## Zr₃AlC₂ MAX phase (P6₃/mmc), N_C, 1 in 16
hybrid DFT (HSE06) results
ΔE_sub: -1.8 eV

## Bi3Te2S (P-3m1), Pt substituting for Bi (next to 3 S), 1 in 18
hybrid DFT (HSE06) results
remark: doubtful: it includes the strain energy of another functional's geometry
ΔE_sub: 1.4 eV

## Mn₃Fe₄ (R3), Pt_Fe (site 2 of 2), 1 in 20
r2SCAN+rVV10 results
remark: doubtful: it includes the strain energy of another functional's geometry
ΔE_sub: -3.6 eV

## magnesium tetraboride (Pnma), Bi_Mg, 1 in 8
DFT-PBEsol results
ΔE_sub: 4.3 eV

## Fe₆GaGe (P4/mmm), Si_Ge, 1 in 4
DFT-PBEsol results
ΔE_sub: -0.6 eV

## Ge₂Si (C222₁), P_Ge (site 2 of 3), 1 in 32
r2SCAN+SOC results
remark: doubtful: it includes the strain energy of another functional's geometry
ΔE_sub: 0.5 eV

## PtPd2Al (Fmmm), Ni substituting for Al, 1 in 8
r2SCAN+rVV10 results
remark: doubtful: it includes the strain energy of another functional's geometry
ΔE_sub: 3.0 eV

## Ti₃Sn (Pm3̄m), Bi_Sn, 1 in 8
DFT (r2SCAN) results
ΔE_sub: 0.7 eV

## Bi2Te3-type indium(III) telluride, Nb_In, 1 in 14
rVV10 results
ΔE_sub: 0.0 eV

## D019 trititanium aluminide, Ag_Ti, 1 in 18
DFT-PBEsol results
ΔE_sub: 0.7 eV

## NaSnBr3, Cl substituting for Br (next to 3 Na and 3 Sn) in a sheet, 1 in 12
DFT (LDA) results
remark: doubtful: it includes the strain energy of another functional's geometry
ΔE_sub: -0.2 eV

## Hf5S6Se2Te2 (Cm), V substituting for Hf (next to 4 S, 1 Se and 1 Te), 1 in 10
HSE06+D3(BJ) results
remark: doubtful
ΔE_sub: 2.0 eV

## Ta₂Co₃Si (P6₃/mmc), Sb_Si, 1 in 6
r2SCAN+SOC results
remark: doubtful: it includes the strain energy of another functional's geometry
ΔE_sub: 2.2 eV

## ordered ZnS₀.₆₂₅Te₀.₃₇₅ (P3m1), Hg_Zn (site 6 of 8), 1 in 32
r2SCAN+SOC results
ΔE_sub: 1.3 eV

## In₃AlP₂As₂ (P3m1), Se_As (next to 4 In), 1 in 8
DFT-PBEsol results
remark: doubtful
ΔE_sub: 0.0 eV

## niobium gallium carbide MAX phase, O_C, 1 in 8
DFT (r2SCAN) results
ΔE_sub: -1.2 eV